Calculated properties

Compound; Symmetry; Method; Formation energy [eV/atom]
tetragonal CsRu2As2; I4/mmm, #139; DFT (r2SCAN); -0.49
Li2CuW2O8; P-1; DFT (r2SCAN); -2.14